With DFT (LDA), we obtain for Mg₄NiPtS₈ (No. 12) (+1.6% [100] uniaxial strain, lateral dimensions fixed) (remark: doubtful: the average over energy may be far from the value at the Fermi level itself, and can even change the other way) a density of states within about 0.4 eV of the Fermi energy of 0.388 states/eV per atom.